First-principles data

compound  symmetry  system  theory  remark  magnetic moment per atom [Bohr magnetons per atom]
VPt₂S₃Se₃  Cm  -  r2SCAN+D3(BJ)  -  0.1
MoIr₂Co (100) surface  I4/mmm  thickness t = 3.8 Å  r2SCAN+rVV10  -  0.6
Cu2CoBr4  I-42m  (101) surface, 14.8 Å film  HSE  -  0.4
MgNbCo2  -  (110) film, about 9 Å thick  HSE  -  0.5
SrMnSb₂ (101) surface  P4/nmm  thickness t = 8.1 Å  GGA-PBEsol  not the ground state  0.6
RuCo2Ni2Al5  Amm2  (010) surface, 6.0 Å film  GGA-PBEsol  -  0.0
Co3Cu  P4/mmm  -  HSE  -  1.4
Gd₂Pd₂In (100) surface  P4/mbm  thickness t = 3.8 Å  GGA-PBEsol  -  2.8
BaVSn₂F₈ (010) surface  P1̄  thickness t = 5.5 Å  GGA-PBEsol  -  0.2
Ru₂Ni₃Cu₂  R3̄m  -  GGA-PBEsol  -  0.2
VRhAs  Pnma  (100) surface, 12.1 Å film  GGA-PBEsol  doubtful  0.0
Ca₂NiO₄  Fd3̄m  -  r²SCAN  -  0.6
PuNiC₂ (010) surface  Amm2  thickness t = 4.5 Å  HSE03  -  1.4
TlFeBr₃ (010) surface  Pnma  thickness t = 5.7 Å  HISS  -  0.8
Sc₂TiMnSi₂ (001) surface  P4̄m2  thickness t = 21.1 Å  r²SCAN  doubtful  0.2
CoNi (0001) surface  R3̄m  thickness t = 8.0 Å  r²SCAN  -  1.3
Mn₂Fe₄PdPtCo₄  C2/m  -  r²SCAN  -  2.4
ErSeO₃Cl  Pnma  -  TASK  -  0.5
NaReF6  Fm-3m  (001) surface, 12.6 Å film  HSE  -  0.2
Cu3Au-type Ni₃In  -  -  GGA-PBEsol  -  0.2
TaFe₄Al₃ (110) surface  P4/mmm  thickness t = 6.2 Å  r²SCAN  -  1.0
Fe₈Co₂Pd₄CuNi  I4/mmm  -  GGA-PBEsol  -  1.7
Mn₄Co₃Ni (100) surface  I4/mmm  thickness t = 6.0 Å  r2SCAN+rVV10  -  2.6
MnFeCoNi (100) surface  I4̄m2  thickness t = 3.5 Å  r²SCAN  -  2.4